First-principles data

- RbCrUO6 in P21/c, gap: HSE06, wavelength: 228, period: 92, width: 28, height: 138: Meep, on r2SCAN+U with the gap of HSE06 wire-grid extinction ratio (ER) at λ = 228 nm 12.9 dB, TM transmittance of the wire-grid polarizer at 228 nm 58 %